First-principles data

compound & space group & case & lab value & functional & remark & result \\
\hline
Sn$_3$Ge$_4$Si$_3$ & #8 & -2% biaxial strain in the (001) plane & - & r²SCAN & - & mean atomic volume 24.4 A^3/atom \\
Sb$_2$Se$_3$ (antimony triselenide) & - & sheet & - & PET-MAD-S 1.6 (machine-learned potential) & without LO-TO splitting & maximum zone-center phonon frequency (no LO-TO splitting) 205 1/cm \\
RuCoIrPtSi8 & Pmm2 & - & - & PBE & - & density of electronic states g(E) within roughly 0.4 eV on either side of the Fermi level 0.351 states/eV per atom \\
Ti$_2$HfSiO$_8$ & #10 & - & - & optB88-vdW & doubtful: it includes the strain energy of another functional's geometry & formation energy from the elements -3.33 eV/atom \\
Fe5Ni3 & Cmmm & -1.2% biaxial strain in the (100) plane & - & LDA & - & mean atomic volume 9.9 A^3/atom \\
Fe$_2$AsCl & - & sheet & - & PBEsol & - & density of electronic states g(E) within roughly 0.2 eV on either side of the Fermi level 0.469 states/eV per atom; DOS spin polarization near E$_F$ 38.69 %; maximum local spin moment 2.318 μ_B \\
Mn$_2$Cd$_3$Te$_5$ & #166 & spins ferromagnetic & - & HSE06 & - & magnetic moment 0.96 μB per atom \\
Co$_3$Mn & #123 & - & - & PET-OMat-S (machine-learned potential) & - & C44 129.8 GPa; Voigt-Reuss-Hill Poisson ratio ν$_{VRH}$ 0.286; longitudinal sound velocity v$_l$ (polycrystalline) 5.418 km/s; shear sound speed (polycrystalline) 2.967 km/s; elastic-constant Debye temperature T$_D$ 437.4 K \\
Co (cobalt) & #225 & - & - & PBE & doubtful & density of electronic states g(E) within roughly 0.4 eV on either side of the Fermi level 2.284 states/eV per atom \\
beta-beryllia & - & +2% biaxial strain in the (001) plane & unstrained BeO (P63mc): band gap = 10.6 eV & r²SCAN & - & calculated electronic band gap 7.82 eV \\
AlAgCoTi & #99 & -1.2% biaxial strain in the (001) plane & - & PBEsol & - & ε$_{zz}$ (z normal to the (001) plane) 1.937 % \\
rutile MgF2 & P42/mnm & -3.6% biaxial strain in the (001) plane, other dimensions held & unstrained MgF2 (P42/mnm): band gap = 12.0 eV & HSE06 & - & calculated electronic band gap 9.83 eV \\